With DFT (r2SCAN), we obtain for the substitutional-interstitial Mn-F pair (Mn on the Cu site) in CuAl₂ (I4/mcm) (θ structure, 96-site cell, d = 3.31 Å, 1 host atom neighbouring both, F with 2 Al neighbours) (remark: not checked against measurements; the functionals find different magnetic states) a binding energy (positive if they attract) of 0.013 eV.
Calculations on the substitutional-interstitial Al-H pair (Al on the Mo site) in Mo (Im3̄m) (108-site cell, d_pair = 1.81 Å, 2 host neighbors in common, CN(H–Mo) = 3) with PBEsol on rescaled r2SCAN geometries (remark: not checked against measurements) yield a binding energy (positive if they attract) of 0.039 eV.
With DFT (r2SCAN), we obtain for the complex of two copper atoms replacing two ruthenium atoms in Ru (P6₃/mmc) (separated by 2.63 Å, their lattice sites by 2.65 Å, 4 host atoms adjacent to both, 96-site supercell) (remark: this method missed its lab check on indium's pairs in Cu and Ag) a binding energy (positive if they attract) of 0.226 eV.
With RPBE on r2SCAN+rVV10 geometries, we obtain for isolated Sr atom on substrate-free 1T-HfSe₂ single layer with a cross-layer Se vacancy pair on nearest-neighbour top and bottom sites (remark: the same calculation in r2SCAN+rVV10 missed its lab check; the empty opening is metastable) a binding energy (at its deepest site, against the free atom, positive if bound) of 2.45 eV, an energy relative to the free atom (at the transition state for passing through) of -0.96 eV, an energy relative to an adatom on the pristine sheet (at its deepest site) of 0.23 eV and an energy relative to an adatom on the pristine sheet (at the transition state for passing through) of 1.71 eV.
Calculations on the complex of two molybdenum atoms replacing two copper atoms in Cu (Fm3̄m) (supercell size: 108 sites) with RPBE on rescaled r2SCAN geometries (remark: the same calculation in r2SCAN missed its lab check on indium's pairs in Cu and Ag; the interaction reaches far, so further shells and periodic images may matter) yield a binding energy (of the most stable configuration found, positive if they attract) of 1.166 eV.
Calculations on one Cs atom on free-standing monolayer 1H-MoSe2 with a vacancy of one Mo and all its six Se neighbours with r2SCAN+rVV10 (remark: this method missed its lab check; the empty opening is metastable) yield a binding energy (at its deepest site, against the free atom, positive if bound) of 3.71 eV, an energy relative to the free atom (at the transition state for passing through) of -2.41 eV, an energy relative to bulk Cs (at its deepest site) of -2.93 eV, an energy relative to bulk Cs (at the transition state for passing through) of -1.63 eV, an energy relative to an adatom on the pristine sheet (at its deepest site) of -1.88 eV and an energy relative to an adatom on the pristine sheet (at the transition state for passing through) of -0.57 eV.
Calculations on a lone indium (In) atom on free-standing pristine monolayer 1H-MoS₂, lattice stretched 6% in both in-plane directions with HSE06+rVV10 on r2SCAN+rVV10 geometries (remark: the same calculation in r2SCAN+rVV10 missed its lab check) yield a binding energy (at its deepest site, against the free atom, positive if bound) of 2.57 eV and an energy relative to the free atom (at the transition state for passing through) of 0.39 eV.
With HSE06-D3(BJ) on r2SCAN+rVV10 geometries, we obtain for one Br atom on free-standing graphene with an N-substituted divacancy (4 rim atoms replaced) (remark: barely checked against measurements) a binding energy (at its deepest site, against the free atom, positive if bound) of 0.54 eV, an energy relative to ½ Br2 (at its deepest site) of 0.61 eV and an energy relative to an adatom on the pristine sheet (at its deepest site) of 0.04 eV.